Computed values

r2SCAN-D4/SMD//B3LYP-D4 with 12 explicit outer waters run on solution-phase equilibrium [Fe(C₁₀H₁₂N₂O₈)(H₂O)]⁻ ⇄ [Fe(C₁₀H₁₂N₂O₈)(OH)]²⁻ + H⁺ (solvent: water), ligand, in any protonation state: ethylenediaminetetraacetate (remark: the same calculation in ωB97M-V/SMD missed its lab check; the method's mean absolute error on like measurements is 2.6 log units) finished: pKa at 25 °C = 9.1
ωB97M-V/SMD//B3LYP-D4 with no outer waters and a literature proton hydration energy run on reaction [Ba(C₅H₇O₂)(H₂O)₇]⁺ + H₂O = [Ba(C₅H₇O₂)(OH)(H₂O)₇] + H⁺ in water, ligand, in any protonation state: acetylacetonate (remark: this method missed its lab check; the method's mean absolute error on like measurements is 4.1 log units) finished: pKa at 25 °C = 15.3, standard Gibbs energy of reaction at 25 °C = 87.6 kJ/mol
r2SCAN-D4/SMD//B3LYP-D4 with 12 explicit outer waters run on acid dissociation [As(C₆H₄O₂)(OH)] ⇌ [AsO(C₆H₄O₂)]⁻ + H⁺ in water, ligand, in any protonation state: catecholate (remark: the same calculation in ωB97M-V/SMD missed its lab check; the method's mean absolute error on like measurements is 2.6 log units) finished: pKa at 25 °C = 3.6
r2SCAN-D4/SMD//B3LYP-D4 with 12 explicit outer waters run on aqueous deprotonation with ligand loss [Pb(C₂H₇O₇P₂)(H₂O)₄]⁺ → [Pb(C₂H₆O₇P₂)(H₂O)₃] + H₂O + H⁺, ligand, in any protonation state: 1-hydroxyethane-1,1-diphosphonate (remark: the same calculation in ωB97M-V/SMD missed its lab check; the method's mean absolute error on like measurements is 2.6 log units) finished: pKa at 25 °C = 0.3